Simulation summary

compound, space group, system, theory, remark, result
W2C, "P-31m, No. 162", point defect Be_W, r2SCAN, -, Be Bader charge 1.58 e; local magnetic moment on Be 0 μ_B; defect relaxation volume -4.1 Å³; shortest Be-C interatomic distance 1.98 Å
interstitial Be in a-SiN:H with 20 at.% H, -, "net charge +2, mean of per-cell minimum-energy sites", r2SCAN, the glass is a bond-switching model, q_Bader(Be) 1.72 e; net magnetic moment (spin) 0.0 μ_B